Computed values

Within BEEF-vdW, a S-on-C substitution (SC) in AlHf₃C in Cmcm (1 out of 6) is found to have an electronic density of states near the Fermi level (within about 0.4 eV) of 0.568 states/eV per atom.

BaCaS2 in P63/mmc was studied in HISS, where its calculated energy band gap equals 3.4 eV.

Within DFT-HSE06, a neutral Se interstitial (Seᵢ) in Zn₂CdS₂Se in Cm (36-atom supercell) is found to have a calculated largest Eg near the Fermi energy of 1.953 eV and a calculated electronic gap between occupied and empty levels of 1.953 eV.

A (110) film of MoIr (about 10 Å thick ({100} on the underlying cubic axes)) was studied in DFT-r2SCAN, where its vacuum work function equals 4.6 eV.

Within DFT-HSE06, a neutral Cd interstitial (Cdᵢ) in Cd₂MgSeTe₂ in C2 (24-atom supercell) is found to have a calculated largest Eg near the Fermi energy of 0.466 eV and a calculated electronic gap between occupied and empty levels of 0.000 eV.

Within PET-MAD-S 1.6 (machine-learned potential), NbMoW4CN5 in Pm is found to have a Hill-averaged shear modulus GH of 129.5 GPa, an E_VRH of 340.1 GPa, a highest Γ-point phonon frequency of the simulation cell of 591.4 cm-1, an energy of mixing ΔE_mix (reference states: NbW₅CN₅ and NbMo₅CN₅, both in space group Pm) of -6.432 meV per atom, a Poisson's ratio (Voigt–Reuss–Hill average) of 0.313 and an isotropic aggregate VP of 5.938 km/s.

the RbCsSb₂S₄ (100) surface in C2 (slab thickness = 11.8 Å) was studied in PET-OMat-S+D3(BJ) (machine-learned potential), where its surface energy equals 0.3 J m-2.

the Y₂LaMg₅ (100) surface in I4/mmm (slab thickness = 7.9 Å) was studied in DFT-PBEsol, where its vacuum work function equals 3.6 eV.

A neutral Bi interstitial (Biᵢ) in Sc₂PBi in R3m (28-atom simulation cell, with respect to the elemental phases) was studied in DFT-PBEsol, where its energy of formation equals 1.4 eV.

Within DFT-r2SCAN, the RuTa₂ (110) surface in P4/mmm (slab thickness = 9.0 Å) is found to have a surface energy of 2.6 J m-2.

Within DFT-HSE06, the InAgTi (100) surface in C2/m (slab thickness = 21.4 Å) is found to have an electronic density of states near the Fermi level (within about 0.2 eV) of 0.357 states/eV per atom, a degree of spin polarisation around EF of 3.55 % and a highest spin magnetic moment among all atomic sites of 1.468 μ_B.

The (010) surface of Y6Zn5Al in Cmmm (15.0 Å film) was studied in DFT-r2SCAN, where its electronic density of states near the Fermi level (within about 0.2 eV) equals 0.788 states/eV per atom.

Within RS-DDH, a Mn-on-Au substitution (MnAu) in Rb₄Au₂SbBi in Amm2 (1 out of 8) (remark: doubtful) is found to have a calculated largest Eg near the Fermi energy of 0.701 eV.

An Ag-on-Mg substitution (AgMg) in Au₂MgCaBa in I-4m2 (1 out of 5) was studied in r2SCAN+SOC (remark: doubtful: it includes the strain energy of another functional's geometry), where its substitution energy E_sub equals 0.0 eV.

the Hf₃Sc₂YN₆ (010) surface in C2/m (slab thickness = 9.6 Å) was studied in DFT-HSE06, where its vacuum work function equals 2.6 eV.

Within DFT (LDA), Cl substituting for S (4-fold site) in Zr5S8 in R-3m (1 in 32) (remark: doubtful: it includes the strain energy of another functional's geometry) is found to have a substitution energy E_sub of 0.4 eV.

Within optB86b-vdW, a Sb-on-In substitution (SbIn) in L12 InNi₃ (1 out of 8) (remark: doubtful: the average over energy may be far from the value at the Fermi level itself, and can even change the other way) is found to have a degree of spin polarisation around EF of -20.59 %.

Within rVV10, tellurobismuthite (dibismuth tritelluride) is found to have a calculated largest Eg near the Fermi energy of 0.261 eV and a calculated electronic gap between occupied and empty levels of 0.261 eV. Experimentally, it has a band gap of 0.13 eV (298 K).

A (110) film of V2Ga (about 11 Å thick, with Al for the outermost Ga) was studied in DFT (LDA), where its electronic density of states near the Fermi level (within about 0.2 eV) equals 1.221 states/eV per atom, its degree of spin polarisation around EF equals 1.50 % and its highest spin magnetic moment among all atomic sites equals 0.534 μ_B.

Neutral antisite Pt on the Mg sublattice (PtMg) (next to 4 Mg and 8 Pt) in ZnPt₄Mg₃ in I4/mmm (32-atom supercell) was studied in DFT-r2SCAN, where its electronic density of states near the Fermi level (within about 0.4 eV) equals 0.258 states/eV per atom.

An Ag-on-Nb substitution (AgNb) in rhombohedral perovskite potassium metaniobate (1 out of 7) was studied in DFT-HSE06, where its calculated largest Eg near the Fermi energy equals 1.957 eV and its calculated electronic gap between occupied and empty levels equals 1.425 eV.

A P-on-Se substitution (PSe) (next to 3 Pt) in PtSn₃S₆Se₂ in P3m1 (1 out of 6) was studied in HSE06+D3(BJ), where its substitution energy E_sub equals 0.9 eV.

Within DFT-r2SCAN, a Li-on-Ga substitution (LiGa) in GaZnTi₂ in P4/mmm (1 out of 8) is found to have a unit-cell edge length a of 4.005 Å, a unit-cell edge length c of 3.823 Å, an average nearest-neighbor distance at the 12-coordinate dopant site of 2.796 Å and a lattice volume change on a per-atom basis of 0.140 %.

the FeCa₄O₅ (001) surface in I4/m (slab thickness = 9.4 Å) was studied in r2SCAN+rVV10, where its highest spin magnetic moment among all atomic sites equals 3.607 μ_B.

Within DFT-HSE06, a neutral Ag interstitial in Ag9In4 in P-43m (52-atom cell, Ag-rich) (remark: doubtful: it includes the strain energy of another functional's geometry) is found to have an energy of formation of 1.5 eV.

Within DFT-PBEsol, Sr₂Ba₂LiB₃N₆ in Fmmm is found to have a calculated energy band gap of 2.2 eV.

A neutral In interstitial (Inᵢ) in GaInHf₄ in P4/mcc (24-atom supercell) was studied in r2SCAN+SOC, where its electronic density of states near the Fermi level (within about 0.4 eV) equals 0.717 states/eV per atom.

Within DFT-HSE06, the Ni₂Co₃Ru₂ (010) surface in Cm (slab thickness = 3.6 Å) is found to have a total magnetic moment per atom of 1.7 Bohr magnetons per atom.

A neutral vacancy on the vanadium sublattice (v_V) in VRbBr₃ in P6₃/mmc (30-atom simulation cell, with respect to the elemental phases) was studied in DFT-r2SCAN, where its energy of formation equals 1.4 eV.

A two-dimensional crystal of InSiS₃ in P-31m (1L) was studied in HSE06+D3, where its cleavage energy Ecl equals 0.2 J m-2.

Se substituting for Cl in Rb4AuI2Cl in P2/m (1 in 4) was studied in SevenNet-l3i5+D3(BJ) (machine-learned potential), where its substitution energy E_sub equals 2.7 eV.

PbSnK₄Se₂Te₂ in Pm was studied in DFT-HSE06, where its electron effective mass m* equals 0.36 m0.